Computed values

| Formula | Case | Functional | Remark | Result |
|---|---|---|---|---|
| pristine Si0.5Ge0.5(100) with buckled dimers in a p(2×2) arrangement | N atom (in C2H6N; bonded to 2 C, and to Si of the surface) of reacted HfCp(NMe2)3 (split into C9H17HfN2 (on Ge) and C2H6N (on Si)), coverage 0.82 per nm² | r2SCAN ΔSCF on r2SCAN+rVV10 geometries | its lab check passed, but had no case like this; one random arrangement of the alloy; other products may be lower | core-level N 1s binding energy (from the vacuum level of the adsorbate-free surface, calibrated to one measured line) 403.06 eV |
| bare GaAs(110) | N atom (bonded to 2 C and Si, and to Ga of the surface) of intact adsorbed SiMe2(NMe2)2, coverage 0.74 per nm² | r2SCAN ΔSCF on r2SCAN+rVV10 geometries | its lab check passed, but had no case like this | core-level N 1s binding energy (from the vacuum level of the adsorbate-free surface, calibrated to one measured line) 404.35 eV |
| OH-terminated m-ZrO2(-111) (4.5 bridging OH nm⁻²) | N atom (bonded to 2 H and C, and to Zr of the surface; donating an H bond to O) of intact adsorbed (3-aminopropyl)triethoxysilane, coverage 0.75 per nm² | PBEsol ΔSCF on r2SCAN+rVV10 geometries | its lab check passed, but had no case like this; a bond of the surface opens | core-level N 1s binding energy (from the vacuum level of the adsorbate-free surface, calibrated to one measured line) 404.04 eV |
| hydroxylated (-111) facet of m-HfO2 bearing 2.3 terminal and 2.3 bridging OH groups plus 2.3 adsorbed H2O per nm² | N atom (in C4H13N2Si; bonded to 2 C and Si, and to Hf of the surface) of the adsorbed product of the step O-H* + SiH(NMe2)3 → O-SiH(NMe2)2* + HNMe2, coverage 0.76 per nm² | r2SCAN ΔSCF on r2SCAN+rVV10 geometries | its lab check passed, but had no case like this; the product may have lower forms | core-level N 1s binding energy (from the vacuum level of the adsorbate-free surface, calibrated to one measured line) 403.66 eV |
| non-crystalline SiO2 carrying 4.1 fluorine atoms per nm² of surface | N atom (bonded to 3 C, and to Si of the surface) of intact adsorbed NMe3, coverage 0.69 per nm² | r2SCAN ΔSCF on r2SCAN+rVV10 geometries | its lab check passed, but had no case like this; one small patch, and a learned potential made the glass; the surface is metastable, as it has a lower form | core-level N 1s binding energy (from the vacuum level of the adsorbate-free surface, calibrated to one measured line) 406.71 eV |
| clean In0.5Ga0.5As(110) surface | N atom (bonded to 2 C and Si, and to In of the surface) of intact adsorbed SiMe2(NMe2)2, coverage 0.69 per nm² | r2SCAN ΔSCF on r2SCAN+rVV10 geometries | its lab check passed, but had no case like this; the alloy is an ordered stand-in | core-level N 1s binding energy (from the vacuum level of the adsorbate-free surface, calibrated to one measured line) 404.00 eV |
| Si(100)-(2×1) with every dimer capped by one OH and one H, the OH groups aligned on one side of the row | N atom (in a molecule with no bond to the surface; bonded to H, N and C) of intact adsorbed benzotriazole, coverage 0.85 per nm² | HSE06 ΔSCF on r2SCAN+rVV10 geometries | its lab check passed, but had no case like this; the surface is metastable, as it has a lower form; less sure, as electrons probably drifted into a level that the hole pulls down | core-level N 1s binding energy (from the vacuum level of the adsorbate-free surface, calibrated to one measured line) 406.49 eV |
| amorphous InGa3Zn2O8 with an amorphous HfO2 overlayer | added N atom (bonded to 3 Hf at 2.01 to 2.09 Å; 1.0 Å into the amorphous HfO2 from the interface) at an O vacancy with added N (charge -1; 1.0 Å into the amorphous HfO2 from the interface) in a stack | PBEsol ΔSCF on HSE06 geometries | atoms' shifts narrowly missed their lab check; one small model of the interface | core-level N 1s binding energy (on a scale that puts the mean O 1s line of the amorphous HfO2 at 531 eV, calibrated to one measured line of each element) 396.19 eV |